Calculated properties

1. InAg (Pm-3m): r2SCAN mean atomic volume 20.8 Å³/atom
2. PrAuGa2 (R-3m): r2SCAN (remark: 4f moments left out) magnetic moment 0.00 Bohr magnetons per atom
3. Ti4HfN4 (I4/m): r2SCAN crystallographic density D_x 7.18 g/cm³, E_compound − E_competing phases 48 meV/atom, cohesive energy E_c 6.69 eV/atom, electronic DOS g(E_F) 0.48 per eV per atom
4. Co5MnHf2B2 (P4/mbm): r2SCAN mean atomic volume 11.3 Å³/atom
5. indium monosulfide (P63/mmc): vdW-DF3-opt2 crystallographic density D_x 4.60 g/cm³, E_compound − E_competing phases 20 meV/atom [observed: InS (orthorhombic, Pnnm): density 5.2 g/cm³ (298 K)]
6. GaSr3P3 (Cmce): r2SCAN+rVV10 K_0 53 GPa
7. IrIn6O12 (R-3): r2SCAN mean atomic volume 12.2 Å³/atom
8. In2Rb4S5 (P-1): r2SCAN mean atomic volume 32.2 Å³/atom
9. CuSr8Ba7O16 (C2/m): r2SCAN0 (remark: the magnetic order is undecided) magnetic moment 0.03 Bohr magnetons per atom
10. SnCs2Te5 (I4/mcm): r2SCAN formation energy per atom -0.68 eV/atom
11. In5RuGd(001) slab (P4/mmm): RPBE DFT-RPBE adsorption energy E_ads of H 0.12 eV, RPBE E_ad(OH) -1.17 eV, ΔE(*H) − ΔE(*OH) (GGA-RPBE) 1.29 eV
12. Sr7Ag8BeAs8O32 (P1): HSE06 calculated minimum direct band gap 3.24 eV, crystallographic density D_x 5.09 g/cm³, E_compound − E_competing phases 26 meV/atom
13. CaCu2Si2 (I4/mmm): r2SCAN ΔE for the lowest-energy site swap of two unlike atoms 1.07 eV
14. Sr2PH (R-3m): r2SCAN+rVV10 mean atomic volume 26.0 Å³/atom
15. Al11Mn4(001) slab (P-1): RPBE DFT-RPBE adsorption energy E_ads of O -1.17 eV
16. L12 Rh3Ti: the RPA on formation and cohesion (on r2SCAN's orbitals) RPA cohesive energy 6.01 eV/atom